DFT results

RPBE ΔSCF on r2SCAN+rVV10 geometries run on bare Cu(111), surface Cu atom (bonded to 9 Cu, and to Ga of the adsorbate; level with the adsorbate-free surface's top heavy atom; one of 3 alike) beside intact adsorbed GaMe, coverage 1.14 per nm² (remark: its lab check passed, but had no case like this) finished: Cu 2p3/2 binding energy (referenced to the Fermi level, calibrated to one measured line) = 932.91 eV, Cu 2p3/2 CLS relative to the substrate component = 0.10 eV